{"compound": "gaseous SiPh⁻", "system": "triplet, anion of: phenylsilicon", "method": "ωB97M-V//ωB97X-D3(BJ)", "remark": "the singlet is spin-contaminated, so the true gap is probably about twice this", "electronic energy of the singlet relative to the triplet [eV]": 0.24}
{"compound": "gaseous WCl4(NH2)⁻", "system": "triplet, anion of: amidotetrachlorotungsten", "method": "PBE0-D3(BJ)//ωB97X-D3(BJ)", "remark": "the singlet is spin-contaminated, so the true gap is probably about twice this", "electronic energy of the singlet relative to the triplet [eV]": 0.34}
{"compound": "gaseous HfCp2", "system": "name: bis(cyclopentadienyl)hafnium", "method": "B2GP-PLYP-D3(BJ)//ωB97X-D3(BJ)", "remark": "the singlet is spin-contaminated, so the true gap is probably about twice this; a ground state's spin is unsure", "electronic energy of the singlet relative to the triplet [eV]": 0.07}
{"compound": "gaseous MoH2F3⁺", "system": "triplet, rearranged, cation of: trifluorodihydridomolybdenum", "method": "B2GP-PLYP-D3(BJ)//ωB97X-D3(BJ)", "remark": "the singlet is spin-contaminated, so the true gap is probably about twice this", "electronic energy of the singlet relative to the triplet [eV]": 0.39}
{"compound": "gaseous NbH4⁻", "system": "triplet, anion of: niobium tetrahydride", "method": "B2GP-PLYP-D3(BJ)//ωB97X-D3(BJ)", "remark": "the singlet is spin-contaminated, so the true gap is probably about twice this", "electronic energy of the singlet relative to the triplet [eV]": 0.38}
{"compound": "gaseous RuF2(NH2)⁺", "system": "triplet, cation of: amidodifluororuthenium", "method": "ωB97M-V//ωB97X-D3(BJ)", "remark": "the singlet is spin-contaminated, so the true gap is probably about twice this", "electronic energy of the singlet relative to the triplet [eV]": 0.37}
{"compound": "gaseous Nb(OMe)2⁺", "system": "triplet, cation of: dimethoxoniobium", "method": "r²SCAN-D4//ωB97X-D3(BJ)", "remark": "the singlet is spin-contaminated, so the true gap is probably about twice this", "electronic energy of the singlet relative to the triplet [eV]": 0.07}
{"compound": "gaseous TiCl(NH2)2⁻", "system": "triplet, anion of: diamidochlorotitanium", "method": "ωB97M-V//ωB97X-D3(BJ)", "remark": "the singlet is spin-contaminated, so the true gap may differ much; a ground state's spin is unsure", "electronic energy of the singlet relative to the triplet [eV]": 0.13}
{"compound": "gaseous CrOBr⁺", "system": "triplet, cation of: bromooxochromium", "method": "r²SCAN-D4//ωB97X-D3(BJ)", "remark": "the singlet is spin-contaminated, so the true gap is probably about twice this; a ground state's spin is unsure", "electronic energy of the singlet relative to the triplet [eV]": 0.27}
{"compound": "gaseous IrCp(CNMe)", "system": "name: (cyclopentadienyl)(methyl isocyanide)iridium", "method": "B2GP-PLYP-D3(BJ)//ωB97X-D3(BJ)", "remark": "a ground state's spin is unsure", "electronic energy of the singlet relative to the triplet [eV]": -0.11}
{"compound": "gaseous NiF⁻", "system": "triplet, anion of: nickel monofluoride", "method": "B2GP-PLYP-D3(BJ)//ωB97X-D3(BJ)", "remark": "the singlet is spin-contaminated, so the true gap is probably about twice this; a ground state's spin is unsure", "electronic energy of the singlet relative to the triplet [eV]": -0.20}
{"compound": "gaseous P(NH2)", "system": "name: amidophosphorus", "method": "PBE0-D3(BJ)//ωB97X-D3(BJ)", "remark": "the singlet is spin-contaminated, so the true gap may differ much; a ground state's spin is unsure", "electronic energy of the singlet relative to the triplet [eV]": 0.01}
{"compound": "gaseous VO⁻", "system": "triplet, anion of: vanadium monoxide", "method": "r²SCAN-D4//ωB97X-D3(BJ)", "remark": "the singlet is spin-contaminated, so the true gap is probably about twice this", "electronic energy of the singlet relative to the triplet [eV]": 0.22}
{"compound": "gaseous TeOF3⁺", "system": "triplet, cation of: trifluorooxotellurium", "method": "r²SCAN-D4//ωB97X-D3(BJ)", "remark": "a ground state's spin is unsure", "electronic energy of the singlet relative to the triplet [eV]": -0.03}
{"compound": "gaseous MoSCl3⁻", "system": "triplet, anion of: trichlorosulfidomolybdenum", "method": "B2GP-PLYP-D3(BJ)//ωB97X-D3(BJ)", "remark": "the singlet is spin-contaminated, so the true gap is probably about twice this", "electronic energy of the singlet relative to the triplet [eV]": 0.31}
{"compound": "gaseous NbMe2⁺", "system": "triplet, cation of: dimethylniobium", "method": "PBE0-D3(BJ)//ωB97X-D3(BJ)", "remark": "the singlet is spin-contaminated, so the true gap is probably about twice this", "electronic energy of the singlet relative to the triplet [eV]": 0.30}
{"compound": "gaseous Ni(OH)⁻", "system": "triplet, anion of: hydroxonickel", "method": "PBE0-D3(BJ)//ωB97X-D3(BJ)", "remark": "the singlet is spin-contaminated, so the true gap is probably about twice this; a ground state's spin is unsure", "electronic energy of the singlet relative to the triplet [eV]": 0.27}
{"compound": "gaseous RuH2", "system": "name: ruthenium dihydride", "method": "r²SCAN-D4//ωB97X-D3(BJ)", "remark": "the singlet is spin-contaminated, so the true gap is probably about twice this", "electronic energy of the singlet relative to the triplet [eV]": 0.33}
{"compound": "gaseous TiCp2Cl⁻", "system": "triplet, anion of: chlorobis(cyclopentadienyl)titanium", "method": "B2GP-PLYP-D3(BJ)//ωB97X-D3(BJ)", "remark": "the singlet is spin-contaminated, so the true gap may differ much", "electronic energy of the singlet relative to the triplet [eV]": 0.19}
{"compound": "gaseous IrI4⁻", "system": "triplet, anion of: iridium tetraiodide", "method": "r²SCAN-D4//ωB97X-D3(BJ)", "remark": "a ground state's spin is unsure", "electronic energy of the singlet relative to the triplet [eV]": 0.31}
{"compound": "gaseous PdF4", "system": "name: palladium tetrafluoride", "method": "ωB97M-V//ωB97X-D3(BJ)", "remark": "the singlet is spin-contaminated, so the true gap is probably about twice this", "electronic energy of the singlet relative to the triplet [eV]": 0.17}
{"compound": "gaseous MoOF⁻", "system": "triplet, anion of: fluorooxomolybdenum", "method": "PBE0-D3(BJ)//ωB97X-D3(BJ)", "remark": "the singlet is spin-contaminated, so the true gap is probably about twice this", "electronic energy of the singlet relative to the triplet [eV]": 0.28}
{"compound": "gaseous RuH2F⁻", "system": "triplet, anion of: fluorodihydridoruthenium", "method": "ωB97M-V//ωB97X-D3(BJ)", "remark": "the singlet is spin-contaminated, so the true gap is probably about twice this", "electronic energy of the singlet relative to the triplet [eV]": 0.41}
{"compound": "gaseous Si(NHMe)⁻", "system": "triplet, anion of: (methylamido)silicon", "method": "ωB97M-V//ωB97X-D3(BJ)", "remark": "a ground state's spin is unsure; the ion is at best metastable", "electronic energy of the singlet relative to the triplet [eV]": -0.05}